Computed values

MoH2(cyclo[C(CHCH3)CHCHCHCH])(EtCp) adsorbed on Mo(110)
functional: rev-vdW-DF2
shortest bond from adsorbate Mo to surface Mo: 2.67 Å
shortest bond from adsorbate C to surface Mo: 2.15 Å
shortest bond from adsorbate H to surface Mo: 1.90 Å
longest C-C bond length within the adsorbate: 1.52 Å
longest Mo-C bond length within the adsorbate: 2.43 Å
longest Mo-H bond length within the adsorbate: 2.07 Å

Mo((CH3)3CN)2(N(CH3)2)2(NH2) adsorbed on Mo/N-terminated β-Mo2N(001)
functional: rev-vdW-DF2
shortest bond from adsorbate Mo to surface Mo: 2.77 Å
shortest bond from adsorbate H to surface Mo: 2.12 Å
shortest bond from adsorbate N to surface Mo: 2.00 Å
shortest bond from adsorbate C to surface Mo: 2.69 Å
C-C bond length within the adsorbate: 1.54 Å
longest Mo-N bond length within the adsorbate: 2.57 Å